Calculated properties

Calculations on C15 Al2La with r2SCAN yield a magnetic moment of 0.00 μB/atom. Calculations on Al3Fe3Lu2Y (space group R-3m, no. 166) with r2SCAN yield a magnetic moment of 0.48 μB/atom. Calculations on ClInO3Ra2 (space group P4/nmm, no. 129) with r2SCAN yield a magnetic moment of 0.00 μB/atom. Calculations on AuCs2P7 (space group P1, no. 1) with r2SCAN+rVV10 yield a magnetic moment of 0.00 μB/atom. With r2SCAN+U, we obtain for CoLi2O4Ra (space group I-42m, no. 121) a magnetic moment of 0.62 μB/atom. With r2SCAN, we obtain for Cu3K3P2 (space group R-3m, no. 166) a magnetic moment of 0.00 μB/atom. With r2SCAN, we obtain for BiPd (space group Pm-3m, no. 221) a magnetic moment of 0.00 μB/atom. With r2SCAN+rVV10, we obtain for C2HfNp (space group Fm-3m, no. 225) a magnetic moment of 0.54 μB/atom. With r2SCAN+rVV10, we obtain for NaBiO2 (space group Cc) a magnetic moment of 0.00 μB/atom. Calculations on NbV (space group Fd-3m) with PBE yield a magnetic moment of 0.00 μB/atom. Calculations on BaMg2O8P2 (space group P321, no. 150) with r2SCAN yield a magnetic moment of 0.00 μB/atom. With PBE, we obtain for CrO4S (space group C2/c, no. 15) a magnetic moment of 0.00 μB/atom. Calculations on AlIrNiZn (space group R3m, no. 160) with r2SCAN yield a magnetic moment of 0.00 μB/atom. Calculations on Sc8Ni5Si7 (space group Amm2) with PBE yield a magnetic moment of 0.00 μB/atom. With HSE06, we obtain for F6SiSr (space group R-3m, no. 166) a magnetic moment of 0.00 μB/atom. Calculations on InAlTe3 (space group Cc) with HSEsol yield a magnetic moment of 0.00 μB/atom. Calculations on KHBOF3 (space group P21) with r2SCAN+rVV10 yield a magnetic moment of 0.00 μB/atom. With HSE06, we obtain for O11SrTa4 (space group P6_322, no. 182) a magnetic moment of 0.00 μB/atom. Calculations on CsMn2P2 (space group I4/mmm, no. 139) with PBE yield a magnetic moment of 0.73 μB/atom. With r2SCANh, we obtain for Fr2O9Si3Ti (space group P6_3/m, no. 176) a magnetic moment of 0.00 μB/atom. With r2SCAN+rVV10, we obtain for As2Rb2Sn (space group Ibam, no. 72) a magnetic moment of 0.00 μB/atom. With r2SCAN0, we obtain for K2SiF6 (space group P-3m1) a magnetic moment of 0.00 μB/atom. With PBE, we obtain for O9Si2V2 (space group P-3m1, no. 164) a magnetic moment of 0.00 μB/atom. Calculations on AlCs2F6K (space group P-1, no. 2) with r2SCAN yield a magnetic moment of 0.00 μB/atom.